Computed values

Ru4Zn2SnGe [P4/mmm] | r2SCAN+rVV10 | bulk modulus B 221 GPa
calcium ferrite-type SrSc2O4 | DFT-HSE06 | computed minimum direct energy gap 5.15 eV
chalcopyrite BeSnP2 | r2SCAN+rVV10 | density ρ 4.00 g cm⁻³ | E_compound − E_competing phases 0 meV atom⁻¹ | cohesive energy Ec 3.91 eV atom⁻¹
Ba2LuGaSnO3 [P4/nmm], (201) face | DFT-r2SCAN | workfunction 2.58 eV